First-principles data

formula & system & method & remark & energy of the final state with respect to the neutral dangling bond plus free H$_{2}$O [eV] \\
\hline
dangling bond on a silicon atom with two Si and one O nearest neighbors, in the vicinity of the HfSiO$_{4}$/Si(001) interface & 0.6 Å into the Si from interface 2, the lower (001) face of Si against HfSiO4, total charge 0, reaction: Si• + H2O → Si-OH + H & r2SCAN meta-GGA & one path at one site in one model; the bonds that change differ from those named; the released atom ends up bonded, not free; the products have a lower arrangement; not checked against measurements & -0.54 \\